Compound	Space group	Theory	Result
Pd6P (palladium phosphide)	P2_1/c	DFT-r2SCAN	PDOS(EF) of palladium 4d orbitals per eV per atom of Pd 0.36; PDOS(EF) of phosphorus 3p orbitals per eV per atom of P 0.37
Sc2HfAl6	P6/mmm	DFT-r2SCAN	optical reflectivity R at 450 nm 52 %; optical reflectivity R at 550 nm 48 %; optical reflectivity R at 633 nm 49 %; optical reflectivity R at 650 nm 50 %
Pd3AgZn12 intermetallic	P4/mmm	DFT-r2SCAN	mean Bader charge on palladium atoms -0.65 e; mean Bader charge on silver atoms -0.37 e; mean Bader charge on zinc atoms 0.19 e
Mg6In12Sn	R-3m	DFT-r2SCAN	occupation n_5s per In atom 1.4; occupied In 5s band center relative to the Fermi level -4.97 eV; occupation n_5p per In atom 2.1; occupied In 5p band center relative to the Fermi level -3.21 eV; occupation n_5s per Sn atom 1.7; occupied Sn 5s band center relative to the Fermi level -7.21 eV
Ca2Pd3Ga4Sn intermetallic	P-4m2	DFT-r2SCAN	volume-normalized absorption cross section of a small nanosphere in water (400–700 nm) 25 μm²/μm³; volume-normalized absorption cross section of a small nanosphere in water (700–1350 nm) 4.4 μm²/μm³
LaIr intermetallic	P6_3/mmc	DFT-r2SCAN	mean Bader charge on lanthanum atoms 1.41 e; mean Bader charge on iridium atoms -1.41 e
TaRuP (tantalum ruthenium phosphide)	Pnma	DFT-r2SCAN	bulk modulus K 285 GPa
Mg9In2Sn	P4/mmm	DFT-r2SCAN	elastic modulus c11 77.5 GPa; elastic modulus c12 29.4 GPa; elastic modulus c13 29.1 GPa; elastic modulus c33 79.9 GPa; elastic modulus c44 23.4 GPa; elastic modulus c66 23.8 GPa
BiCoVO5 (bismuth cobalt vanadium oxide)	P-1	DFT-HSE06	theoretical Eg^dir 3.55 eV; bandgap calculated with spin–orbit coupling (SOC) 3.40 eV
SnV3O9 (tin vanadium oxide)	Cc	r2SCAN+U	Curie temperature (Tc) 9.2 K; mean-field estimate of the ordering temperature 14 K; paramagnetic Curie temperature θp 14 K; magnon energy bandwidth 13 meV; spin-wave exchange stiffness D 36 meV Å²; exchange stiffness constant Aex 0.07 pJ/m
FrTi2Cl7 (francium titanium chloride)	P2_1/m	r2SCAN+U+rVV10 shifted to the HSE06 gap	long-wavelength index of refraction 1.86; electronic dielectric constant 3.44; real part of the complex refractive index at 589 nm 1.91; Δn (long-wavelength limit) 0.100; birefringence value (Δn) at λ = 589 nm 0.131; Vd 18
Tl3CdMn2Cl9 (thallium cadmium manganese chloride)	P-3m1	r2SCAN+U+rVV10	volume 25.6 Å³/atom
Rb3Au3Sb2	R-3m	r2SCAN+rVV10	bulk/shear modulus ratio 2.33; vl 2.24 km/s; shear wave velocity 1.17 km/s; Debye-averaged speed of sound 1.31 km/s; Debye temperature 122 K; glass limit of κ_lat 0.25 W/(m·K)
Sr2YRhO6	P21/c	DFT-r2SCAN	occupation n_4d per Y atom 1.3; occupied Y 4d band center relative to the Fermi level -3.25 eV; occupation n_4d per Rh atom 6.6; occupied Rh 4d band center relative to the Fermi level -4.40 eV; occupation n_2p per O atom 5.0; occupied O 2p band center relative to the Fermi level -2.78 eV
Heusler Ni2NbSn	-	DFT-r2SCAN	imaginary part of the interband dielectric function at 0.5 eV 16; imaginary part of the interband dielectric function at 0.75 eV 23; imaginary part of the interband dielectric function at 1 eV 26; imaginary part of the interband dielectric function at 1.25 eV 16; imaginary part of the interband dielectric function at 1.5 eV 12; imaginary part of the interband dielectric function at 2 eV 15
TlAc2CoO6 (thallium actinium cobalt oxide)	P4mm	r2SCAN+U	hole eff. mass (ab plane) 1.3 m_0; mh* (∥ c) 24 m_0